Calculated properties

HSE06 predicts that a 2D sheet of SnPbSSe (remark: doubtful) has a theoretical E_g^dir of 1.390 eV. SCAN gives LaBiFe2O6 (space group R32) a magnetic moment per atom of 0.9 μB per atom. r2SCAN predicts that HfIr3 (space group Pm-3m) has a lowest q = 0 optical phonon frequency ν_opt (minus sign if imaginary) of 133.3 cm^-1. GFN1-xTB (tight binding) predicts that Si4CGe3 (space group Amm2) (-1.6% uniaxial strain along [010]) has a theoretical band gap of 0.0 eV. PBEsol+D3(BJ) gives lead mercury telluride (PbHgTe2) (space group P4/mmm) (remark: doubtful) an electronic DOS in a window of about ±0.2 eV centered on the Fermi energy of 0.506 states/eV per atom and a Fermi velocity averaged over the Fermi surface of 5.035 10⁵ m/s. r2SCAN predicts that intermetallic AuCd (space group P-6m2) (remark: doubtful) has a Fermi velocity averaged over the Fermi surface of 12.81 10⁵ m/s. SevenNet-0 (machine-learned potential) predicts that strontium copper nitride (SrCu2N2) (space group P2/m) (+0.75% biaxial strain in the (010) plane) has an atomic volume of 14 Å³ per atom. PBE gives ruthenium nickel silicide (RuNiSi) (space group F-43m) a theoretical band gap of 0.0 eV.